## F-doped silicon oxide (SiOF) with 7 at.% F (amorphous Si$_{36}$F$_{8}$O$_{68}$ model), one He atom, site of lowest insertion energy in one supercell, nearest atom of the unperturbed glass 3.01 Å from its center, tightest contact He–F 3.01 Å
rev-vdW-DF2 on r²SCAN+rVV10 geometries results
remark: not checked against measurements; the glass is a bond-switching model
solution energy (from the free gas, negative if bound): -0.06 eV

## •Ge≡O3 defect near the GeO$_{2}$/Ge(001) interface, 3.7 Å into the amorphous GeO2 from interface 2, total charge 0, reaction: Ge-H + H2O → Ge-OH + H2
r²SCAN + transition-state theory with a kT/h prefactor results
remark: one path at one site in one model; the products have a lower arrangement; not checked against measurements
log10 of the zero-point-corrected reverse rate per second (at 125 °C): -7.5
log10 of the zero-point-corrected reverse rate per second (at 400 °C): 1.0

## Zn(C$_{2}$H$_{5}$)(acac) adsorbate on Mo(110), acac: acetylacetonate
rev-vdW-DF2 results
remark: this method missed its lab check; some starts fell apart, so it may be short-lived
adsorption energy (negative if bound): -3.52 eV
formation energy (against Zn(s), CH4(g), H2O(g) and H2(g)): 3.45 eV

## underdense amorphous InGaZnO$_{4}$ of density 4.75 g/cm³, O vacancy (charge +1; the missing O was bonded to 2 In, 1 Ga and 1 Zn; nearest metals Ga at 1.9 Å, Zn at 2.4 Å, In at 2.7 Å, In at 2.8 Å and Zn at 3.4 Å)
LAK on r²SCAN geometries results
remark: not checked against measurements; a learned potential made the glass; this form is never the stable one in HSE06
standard deviation of the whole ESR pattern from In, Ga and H hyperfine splittings: 270.6 mT
standard deviation of the whole ESR pattern from In, Ga and H hyperfine splittings (without the nucleus that adds most): 6.8 mT
participation ratio of the spin (as a share of a cell of about 170 atoms): 0.043